compound & symmetry & functional & result \\
\hline
NdB2C & R-3m & r2SCAN meta-GGA & r2SCAN electron-phonon resistivity at 300 K in the lowest-resistivity direction 29.00 μΩ-cm; resistivity anisotropy ρ_max/ρ_min (r2SCAN) 2.02; phonon contribution to the resistivity at 77 K (Ziman formula, r2SCAN meta-GGA) 2.78 μΩ-cm; phonon-limited (1/ρ)(dρ/dT) at T = 300 K 0.487 % per K; τ_Drude (300 K, r2SCAN) 9.2 fs; intraband plasma energy at the r2SCAN level 3.90 eV \\
tetragonal La5InS4 & I4/m & r2SCAN meta-GGA & r2SCAN electron-phonon resistivity at 300 K in the lowest-resistivity direction 33.21 μΩ-cm; resistivity anisotropy ρ_max/ρ_min (r2SCAN) 1.48; phonon contribution to the resistivity at 77 K (Ziman formula, r2SCAN meta-GGA) 7.29 μΩ-cm; temperature coefficient of resistivity (TCR) due to electron-phonon scattering at 300 K, calculated with r2SCAN 0.357 % per K; τ_Drude (300 K, r2SCAN) 13.5 fs; intraband plasma energy at the r2SCAN level 2.92 eV \\
rhombohedral Ti5ReOs4 & R-3m & r2SCAN meta-GGA & r2SCAN electron-phonon resistivity at 300 K in the lowest-resistivity direction 4.95 μΩ-cm; resistivity anisotropy ρ_max/ρ_min (r2SCAN) 1.10; ρ_ph(77 K) from Ziman's resistivity formula 0.62 μΩ-cm; temperature coefficient of resistivity (TCR) due to electron-phonon scattering at 300 K, calculated with r2SCAN 0.383 % per K; τ_Drude (300 K, r2SCAN) 37.8 fs; intraband plasma energy at the r2SCAN level 5.03 eV \\
tetragonal Mg2HfRh2Ag & P4/mmm & r2SCAN meta-GGA & r2SCAN electron-phonon resistivity at 300 K in the lowest-resistivity direction 7.33 μΩ-cm; resistivity anisotropy ρ_max/ρ_min (r2SCAN) 2.12; phonon contribution to the resistivity at 77 K (Ziman formula, r2SCAN meta-GGA) 2.08 μΩ-cm; temperature coefficient of resistivity (TCR) due to electron-phonon scattering at 300 K, calculated with r2SCAN 0.355 % per K; τ_Drude (300 K, r2SCAN) 18.5 fs; intraband plasma energy at the r2SCAN level 4.83 eV \\
orthorhombic V2B3 & Cmcm & r2SCAN meta-GGA & r2SCAN electron-phonon resistivity at 300 K in the lowest-resistivity direction 10.66 μΩ-cm; resistivity anisotropy ρ_max/ρ_min (r2SCAN) 1.57; phonon contribution to the resistivity at 77 K (Ziman formula, r2SCAN meta-GGA) 0.48 μΩ-cm; phonon-limited (1/ρ)(dρ/dT) at T = 300 K 0.489 % per K; τ_Drude (300 K, r2SCAN) 17.8 fs; intraband plasma energy at the r2SCAN level 4.60 eV \\
orthorhombic TiV4B6 & Cmmm & r2SCAN meta-GGA & r2SCAN electron-phonon resistivity at 300 K in the lowest-resistivity direction 11.67 μΩ-cm; resistivity anisotropy ρ_max/ρ_min (r2SCAN) 1.24; phonon contribution to the resistivity at 77 K (Ziman formula, r2SCAN meta-GGA) 0.49 μΩ-cm; phonon-limited (1/ρ)(dρ/dT) at T = 300 K 0.500 % per K; τ_Drude (300 K, r2SCAN) 31.8 fs; intraband plasma energy at the r2SCAN level 3.39 eV \\
Sc3Zn2Al6Ge & Pmmm & r2SCAN meta-GGA & r2SCAN electron-phonon resistivity at 300 K in the lowest-resistivity direction 10.98 μΩ-cm; resistivity anisotropy ρ_max/ρ_min (r2SCAN) 1.07; phonon contribution to the resistivity at 77 K (Ziman formula, r2SCAN meta-GGA) 1.26 μΩ-cm; temperature coefficient of resistivity (TCR) due to electron-phonon scattering at 300 K, calculated with r2SCAN 0.388 % per K; τ_Drude (300 K, r2SCAN) 15.8 fs; intraband plasma energy at the r2SCAN level 5.24 eV \\
Lu3MgCu4Sn4 & P-43m & r2SCAN meta-GGA & r2SCAN electron-phonon resistivity at 300 K in the lowest-resistivity direction 27.66 μΩ-cm; resistivity anisotropy ρ_max/ρ_min (r2SCAN) 1.00; phonon contribution to the resistivity at 77 K (Ziman formula, r2SCAN meta-GGA) 4.59 μΩ-cm; temperature coefficient of resistivity (TCR) due to electron-phonon scattering at 300 K, calculated with r2SCAN 0.357 % per K; τ_Drude (300 K, r2SCAN) 18.7 fs; intraband plasma energy at the r2SCAN level 3.08 eV \\
rhombohedral Ti3Nb2C3N2 & R-3m & r2SCAN meta-GGA & r2SCAN electron-phonon resistivity at 300 K in the lowest-resistivity direction 22.62 μΩ-cm; resistivity anisotropy ρ_max/ρ_min (r2SCAN) 1.03; phonon contribution to the resistivity at 77 K (Ziman formula, r2SCAN meta-GGA) 1.89 μΩ-cm; temperature coefficient of resistivity (TCR) due to electron-phonon scattering at 300 K, calculated with r2SCAN 0.438 % per K; τ_Drude (300 K, r2SCAN) 5.5 fs; intraband plasma energy at the r2SCAN level 6.22 eV \\
Ni3PtZn4 & P4/mmm & r2SCAN meta-GGA & r2SCAN electron-phonon resistivity at 300 K in the lowest-resistivity direction 2.78 μΩ-cm \\
rhombohedral ScZr4B6C2 & R-3m & r2SCAN meta-GGA & r2SCAN electron-phonon resistivity at 300 K in the lowest-resistivity direction 13.11 μΩ-cm; resistivity anisotropy ρ_max/ρ_min (r2SCAN) 1.03; phonon contribution to the resistivity at 77 K (Ziman formula, r2SCAN meta-GGA) 0.54 μΩ-cm; phonon-limited (1/ρ)(dρ/dT) at T = 300 K 0.528 % per K; τ_Drude (300 K, r2SCAN) 30.2 fs; intraband plasma energy at the r2SCAN level 3.48 eV \\
rhombohedral Sc2NS & R-3m & r2SCAN meta-GGA & r2SCAN electron-phonon resistivity at 300 K in the lowest-resistivity direction 21.93 μΩ-cm; resistivity anisotropy ρ_max/ρ_min (r2SCAN) 1.80; phonon contribution to the resistivity at 77 K (Ziman formula, r2SCAN meta-GGA) 1.46 μΩ-cm; temperature coefficient of resistivity (TCR) due to electron-phonon scattering at 300 K, calculated with r2SCAN 0.443 % per K; τ_Drude (300 K, r2SCAN) 10.1 fs; intraband plasma energy at the r2SCAN level 4.33 eV \\
hexagonal PrCuIn & P-62m & r2SCAN meta-GGA & r2SCAN electron-phonon resistivity at 300 K in the lowest-resistivity direction 44.01 μΩ-cm \\
orthorhombic Ni3Be2Si4 & Imm2 & r2SCAN meta-GGA & r2SCAN electron-phonon resistivity at 300 K in the lowest-resistivity direction 12.22 μΩ-cm; resistivity anisotropy ρ_max/ρ_min (r2SCAN) 1.47; phonon contribution to the resistivity at 77 K (Ziman formula, r2SCAN meta-GGA) 1.72 μΩ-cm; temperature coefficient of resistivity (TCR) due to electron-phonon scattering at 300 K, calculated with r2SCAN 0.400 % per K; τ_Drude (300 K, r2SCAN) 7.0 fs; intraband plasma energy at the r2SCAN level 6.92 eV \\
trigonal DyGaTe & P-3m1 & r2SCAN meta-GGA & r2SCAN electron-phonon resistivity at 300 K in the lowest-resistivity direction 69.34 μΩ-cm; resistivity anisotropy ρ_max/ρ_min (r2SCAN) 7.04; ρ_ph(77 K) from Ziman's resistivity formula 20.30 μΩ-cm; temperature coefficient of resistivity (TCR) due to electron-phonon scattering at 300 K, calculated with r2SCAN 0.346 % per K; τ_Drude (300 K, r2SCAN) 12.1 fs; intraband plasma energy at the r2SCAN level 2.04 eV \\
orthorhombic LuNi2Cu2Be & Cmmm & r2SCAN meta-GGA & r2SCAN electron-phonon resistivity at 300 K in the lowest-resistivity direction 8.03 μΩ-cm; resistivity anisotropy ρ_max/ρ_min (r2SCAN) 1.55; phonon contribution to the resistivity at 77 K (Ziman formula, r2SCAN meta-GGA) 1.42 μΩ-cm; temperature coefficient of resistivity (TCR) due to electron-phonon scattering at 300 K, calculated with r2SCAN 0.384 % per K; τ_Drude (300 K, r2SCAN) 17.2 fs; intraband plasma energy at the r2SCAN level 5.28 eV \\
tetragonal Sc2PS & P4/mmm & r2SCAN meta-GGA & r2SCAN electron-phonon resistivity at 300 K in the lowest-resistivity direction 15.18 μΩ-cm; resistivity anisotropy ρ_max/ρ_min (r2SCAN) 1.15; phonon contribution to the resistivity at 77 K (Ziman formula, r2SCAN meta-GGA) 1.60 μΩ-cm; temperature coefficient of resistivity (TCR) due to electron-phonon scattering at 300 K, calculated with r2SCAN 0.393 % per K; τ_Drude (300 K, r2SCAN) 11.7 fs; intraband plasma energy at the r2SCAN level 5.00 eV \\
tetragonal Li2NdAgBi & P4/nmm & r2SCAN meta-GGA & r2SCAN electron-phonon resistivity at 300 K in the lowest-resistivity direction 29.79 μΩ-cm; resistivity anisotropy ρ_max/ρ_min (r2SCAN) 5.22; phonon contribution to the resistivity at 77 K (Ziman formula, r2SCAN meta-GGA) 8.11 μΩ-cm; temperature coefficient of resistivity (TCR) due to electron-phonon scattering at 300 K, calculated with r2SCAN 0.355 % per K; electron mean free time in the Drude model at 300 K 10.9 fs; intraband plasma energy at the r2SCAN level 3.31 eV \\
PtHg2 & P4/mmm & r2SCAN meta-GGA & r2SCAN electron-phonon resistivity at 300 K in the lowest-resistivity direction 8.46 μΩ-cm; resistivity anisotropy ρ_max/ρ_min (r2SCAN) 1.74; phonon contribution to the resistivity at 77 K (Ziman formula, r2SCAN meta-GGA) 2.28 μΩ-cm; temperature coefficient of resistivity (TCR) due to electron-phonon scattering at 300 K, calculated with r2SCAN 0.339 % per K; τ_Drude (300 K, r2SCAN) 11.9 fs; intraband plasma energy at the r2SCAN level 6.47 eV \\
hexagonal DyRe2 & P63/mmc & r2SCAN meta-GGA & r2SCAN electron-phonon resistivity at 300 K in the lowest-resistivity direction 43.03 μΩ-cm; resistivity anisotropy ρ_max/ρ_min (r2SCAN) 1.40; ρ_ph(77 K) from Ziman's resistivity formula 10.23 μΩ-cm; temperature coefficient of resistivity (TCR) due to electron-phonon scattering at 300 K, calculated with r2SCAN 0.348 % per K; τ_Drude (300 K, r2SCAN) 5.6 fs; intraband plasma energy at the r2SCAN level 4.07 eV \\
pyrite-type copper disulphide & - & r2SCAN meta-GGA & r2SCAN electron-phonon resistivity at 300 K in the lowest-resistivity direction 33.11 μΩ-cm; resistivity anisotropy ρ_max/ρ_min (r2SCAN) 1.00; phonon contribution to the resistivity at 77 K (Ziman formula, r2SCAN meta-GGA) 4.98 μΩ-cm; phonon-limited (1/ρ)(dρ/dT) at T = 300 K 0.371 % per K; τ_Drude (300 K, r2SCAN) 7.6 fs; intraband plasma energy at the r2SCAN level 4.41 eV \\
tetragonal Ni2BeZn & P4/mmm & r2SCAN meta-GGA & r2SCAN electron-phonon resistivity at 300 K in the lowest-resistivity direction 3.18 μΩ-cm; resistivity anisotropy ρ_max/ρ_min (r2SCAN) 1.71; phonon contribution to the resistivity at 77 K (Ziman formula, r2SCAN meta-GGA) 0.52 μΩ-cm; temperature coefficient of resistivity (TCR) due to electron-phonon scattering at 300 K, calculated with r2SCAN 0.395 % per K; τ_Drude (300 K, r2SCAN) 25.7 fs; intraband plasma energy at the r2SCAN level 6.57 eV \\
hexagonal Mg2HfB6 & P6/mmm & r2SCAN meta-GGA & r2SCAN electron-phonon resistivity at 300 K in the lowest-resistivity direction 6.76 μΩ-cm; resistivity anisotropy ρ_max/ρ_min (r2SCAN) 4.30; phonon contribution to the resistivity at 77 K (Ziman formula, r2SCAN meta-GGA) 0.68 μΩ-cm; phonon-limited (1/ρ)(dρ/dT) at T = 300 K 0.568 % per K; τ_Drude (300 K, r2SCAN) 18.1 fs; intraband plasma energy at the r2SCAN level 4.42 eV \\
K2Au3 & Immm & r2SCAN meta-GGA & r2SCAN electron-phonon resistivity at 300 K in the lowest-resistivity direction 10.12 μΩ-cm; resistivity anisotropy ρ_max/ρ_min (r2SCAN) 5.95; phonon contribution to the resistivity at 77 K (Ziman formula, r2SCAN meta-GGA) 3.77 μΩ-cm; temperature coefficient of resistivity (TCR) due to electron-phonon scattering at 300 K, calculated with r2SCAN 0.338 % per K; τ_Drude (300 K, r2SCAN) 16.4 fs; intraband plasma energy at the r2SCAN level 4.28 eV \\
hexagonal TbCuGeH2 & P63/mmc & r2SCAN meta-GGA & r2SCAN electron-phonon resistivity at 300 K in the lowest-resistivity direction 15.52 μΩ-cm; resistivity anisotropy ρ_max/ρ_min (r2SCAN) 1.03; phonon contribution to the resistivity at 77 K (Ziman formula, r2SCAN meta-GGA) 2.20 μΩ-cm; temperature coefficient of resistivity (TCR) due to electron-phonon scattering at 300 K, calculated with r2SCAN 0.494 % per K; τ_Drude (300 K, r2SCAN) 45.4 fs; intraband plasma energy at the r2SCAN level 2.62 eV \\
tetragonal SmPd5Ag4 & P4/mmm & r2SCAN meta-GGA & r2SCAN electron-phonon resistivity at 300 K in the lowest-resistivity direction 7.19 μΩ-cm \\
rhombohedral Ti2NbB6 & R-3m & r2SCAN meta-GGA & r2SCAN electron-phonon resistivity at 300 K in the lowest-resistivity direction 5.60 μΩ-cm \\
rhombohedral ordered Hf0.5Zr0.5N & R-3m & r2SCAN meta-GGA & r2SCAN electron-phonon resistivity at 300 K in the lowest-resistivity direction 17.51 μΩ-cm; resistivity anisotropy ρ_max/ρ_min (r2SCAN) 1.22; phonon contribution to the resistivity at 77 K (Ziman formula, r2SCAN meta-GGA) 2.22 μΩ-cm; temperature coefficient of resistivity (TCR) due to electron-phonon scattering at 300 K, calculated with r2SCAN 0.410 % per K; τ_Drude (300 K, r2SCAN) 4.2 fs; intraband plasma energy at the r2SCAN level 7.88 eV \\
rhombohedral Hf2B2C & R-3m & r2SCAN meta-GGA & r2SCAN electron-phonon resistivity at 300 K in the lowest-resistivity direction 6.76 μΩ-cm; resistivity anisotropy ρ_max/ρ_min (r2SCAN) 1.11; ρ_ph(77 K) from Ziman's resistivity formula 0.56 μΩ-cm; temperature coefficient of resistivity (TCR) due to electron-phonon scattering at 300 K, calculated with r2SCAN 0.513 % per K; τ_Drude (300 K, r2SCAN) 35.1 fs; intraband plasma energy at the r2SCAN level 4.38 eV \\
orthorhombic TiNb3 & Immm & r2SCAN meta-GGA & r2SCAN electron-phonon resistivity at 300 K in the lowest-resistivity direction 35.13 μΩ-cm; resistivity anisotropy ρ_max/ρ_min (r2SCAN) 1.78; phonon contribution to the resistivity at 77 K (Ziman formula, r2SCAN meta-GGA) 8.10 μΩ-cm; temperature coefficient of resistivity (TCR) due to electron-phonon scattering at 300 K, calculated with r2SCAN 0.354 % per K; τ_Drude (300 K, r2SCAN) 2.8 fs; intraband plasma energy at the r2SCAN level 6.10 eV \\
monoclinic Co2Al9 & P21/c & r2SCAN meta-GGA & r2SCAN electron-phonon resistivity at 300 K in the lowest-resistivity direction 18.29 μΩ-cm \\
Sc4GeS3 & P4/mmm & r2SCAN meta-GGA & r2SCAN electron-phonon resistivity at 300 K in the lowest-resistivity direction 36.80 μΩ-cm; resistivity anisotropy ρ_max/ρ_min (r2SCAN) 1.11; phonon contribution to the resistivity at 77 K (Ziman formula, r2SCAN meta-GGA) 5.69 μΩ-cm; temperature coefficient of resistivity (TCR) due to electron-phonon scattering at 300 K, calculated with r2SCAN 0.368 % per K; τ_Drude (300 K, r2SCAN) 6.5 fs; intraband plasma energy at the r2SCAN level 4.37 eV \\